Simulation summary

[harmonic transition-state theory on RPBE//rev-vdW-DF2] formation of 2 H* from surface-bound H2 on the (110) facet of Mo with CH2CHCH2 already adsorbed at an areal density of 1.8 nm⁻², cell cross-section 1.12 nm^2: log10(k_rev/s⁻¹) at 300 °C, per site at unit coverages = 4.0, base-10 logarithm of the reaction probability per incident gas molecule at 300 °C, if not blocked by the layer = -0.5
[harmonic transition-state theory on rev-vdW-DF2] reaction Ru(dmbd)(CO)3* + O* → Ru(CH3C(CH)C(CH2)CH3)(CO)3* + OH* on Ru(0001), dmbd: 2,3-dimethylbutadiene (remark: this method missed its lab check on barriers): log10(k_rev/s⁻¹) at 300 °C, per site at unit coverages = -1.2
[harmonic transition-state theory on RPBE//rev-vdW-DF2] reaction Mo((CH3)3CN)2(HN(CH3)2)(N(CH3)2)N* → Mo((CH3)3CN)2(N(CH3)2)N* + HN(CH3)2* on Mo/N-terminated β-Mo2N(001) (remark: the program warned about an electronic state; only an estimate, as no saddle converged): log10(k_rev/s⁻¹) at 300 °C, per site at unit coverages = -2.9
[harmonic transition-state theory on RPBE//rev-vdW-DF2] the reaction Ti(N(CH3)2)CpN* + H* → TiCpN* + HN(CH3)2* on N/Ti-terminated TiN(100) (remark: the saddle is only one stage's, and another may be higher; a lower minimum than the products' lies just after the saddle; DFT didn't follow the whole path): log10(k_rev/s⁻¹) at 300 °C, per site at unit coverages = 9.4
[harmonic transition-state theory on r²SCAN+rVV10//rev-vdW-DF2] N atom transfer from adsorbed HCN to the Si-terminated NbSi2(10-12) surface, leaving CH* (remark: the same calculation in rev-vdW-DF2 missed its lab check on barriers; the surface itself rearranges; the barrier may be far too high, as the path may not begin at the reactant's lowest pose): log10(k_rev/s⁻¹) at 300 °C, per site at unit coverages = -2.6
[harmonic transition-state theory on r²SCAN+rVV10//rev-vdW-DF2] the reaction SiH2OC(CH3)(CHC(CH3)(O))* → acac* + SiH2* on Rh(111), acac: acetylacetonate (remark: the same calculation in rev-vdW-DF2 missed its lab check on barriers; a bond is so stretched that an adsorbate may be little more than its pieces; only an estimate, as no saddle converged; the slab's lower magnetic state isn't used; a reactant or product has no intact minimum): log10(k_rev/s⁻¹) at 300 °C, per site at unit coverages = 5.7
[harmonic transition-state theory on rev-vdW-DF2] reaction Cu(cyclo[CH2CH2CHCHCH2CHCHCH])(hfac)* → Cu(hfac)* + cyclo[CH2CH2CHCHCH2CHCHCH]* on Al-terminated θ-CuAl2(001), hfac: hexafluoroacetylacetonate (remark: this method missed its lab check on barriers; the saddle has no imaginary mode on a rigid slab; further bonds break past the saddle): log10(k_rev/s⁻¹) at 300 °C, per site at unit coverages = -3.9
[harmonic transition-state theory on r²SCAN+rVV10//rev-vdW-DF2] Ti(CH3)2* → Ti(CH3)* + CH3* on the Si-terminated C49-TiSi2(021) surface (a < c < b) (remark: the same calculation in rev-vdW-DF2 missed its lab check on barriers; the path may not begin at the reactant's pose; DFT didn't follow the whole path): log10(k_rev/s⁻¹) at 300 °C, per site at unit coverages = 5.8
[harmonic transition-state theory on RPBE//rev-vdW-DF2] the reaction CCN* → CN* + C* on Si-terminated tetragonal MoSi2(112) (remark: the surface itself rearranges): log10(k_rev/s⁻¹) at 300 °C, per site at unit coverages = 3.3
[harmonic transition-state theory on rev-vdW-DF2] elementary step TiBr4* + AlH2* → AlH2Br* + TiBr3* on the Al-terminated (110) surface of γ-TiAl (remark: this method missed its lab check on barriers; a bond is so stretched that an adsorbate may be little more than its pieces): log10(k_rev/s⁻¹) at 300 °C, per site at unit coverages = 8.8
[harmonic transition-state theory on RPBE//rev-vdW-DF2] reaction Co(PF3)* → Co* + PF3* on Al/Co-terminated CoAl(110) (remark: may include the slab's own magnetism; the program warned about an electronic state; the saddle has no imaginary mode on a rigid slab; an earlier saddle may be higher; the saddle is mainly another motion than the bond's breaking): log10(k_rev/s⁻¹) at 300 °C, per site at unit coverages = 6.2
[harmonic transition-state theory on rev-vdW-DF2] the reaction Al(C2H5)3Cl* + TaCl4* → Al(C2H5)2Cl* + Ta(C2H5)Cl4* on Al-terminated Al3Ta(110) (remark: this method missed its lab check on barriers; the surface itself rearranges): log10(k_rev/s⁻¹) at 300 °C, per site at unit coverages = 0.5